First-principles data

TaNbPd4 (space group Cmmm) by RPA@r²SCAN -> TaPd2–NbPd2 mixing energy (I4/mmm endmembers as reference) 7.289 meV/atom